compound, case, method, remark, result
α-cristobalite SiO₂ (101) with silanol number αOH = 4.9 nm⁻² (single silanols), "N atom (in C6H20HfLaN3O2; bonded to 2 C, Hf and La) of the adsorbed product of the step La-O-H* + Hf(NMe2)4 → La-O-Hf(NMe2)3* + HNMe2 (earlier: LaCp3 binds at O-H and loses Cp as CpH, then H2O replaces the grafted group's Cp with OH, releasing CpH (twice)), coverage 0.61 per nm²", PBEsol ΔSCF on r2SCAN+rVV10 geometries, "its lab check passed, but had no case like this; the product may have lower forms", "EB(N 1s) (adsorbate-free surface E_vac = 0, calibrated to one experimental line) 403.95 eV"
"amorphous Si₃N₄ with NH₂ and NH surface densities of 4.3 and 4.3 nm⁻², respectively", "surface N atom (bonded to H and Si, and to Hf of the adsorbate; 0.9 Å below the adsorbate-free surface's top heavy atom) beside the adsorbed product of the step N-H* + HfCl4 → N-HfCl3* + HCl, coverage 0.86 per nm²", r2SCAN ΔSCF on r2SCAN+rVV10 geometries, "its lab check passed, but had no case like this; one small patch, and a learned potential made the glass; the surface is metastable, as it has a lower form; the product may have lower forms", "EB(N 1s) (adsorbate-free surface E_vac = 0, calibrated to one experimental line) 400.96 eV; N 1s core-level shift with respect to the substrate line -0.06 eV; initial-state component of the N 1s binding energy shift with respect to the substrate line -0.09 eV; final-state contribution to the N 1s core-level shift relative to the substrate peak 0.03 eV"